Simulation summary

crystal	case	method	remark	binding energy of both co-adsorbed molecules before reaction, negative if bound [eV]	energy of reaction between isolated reactants and isolated products [eV]	energy of reaction from isolated reactants to isolated products, at the best site identified [eV]	pre-desorption reaction energy, from separated reactants to adsorbed products [eV]	E_des (both gaseous products together) [eV]
SiO2(101) surface (α-cristobalite) bearing 4.9 OH/nm² as single silanols	reaction O-Si(nPr)Cl2* + H2O + H2O → O-Si(nPr)Cl(OH)* + HCl + H2O (co-reactant's ligand exchange; following O-H* + Si(nPr)Cl3 → O-Si(nPr)Cl2* + HCl; the grafted Si is bonded to one O of the surface), 1.63 nm² cell	HSE06-D3(BJ)//r²SCAN+rVV10	not checked against measurements	-1.15	-0.16	-0.27	-0.99	0.83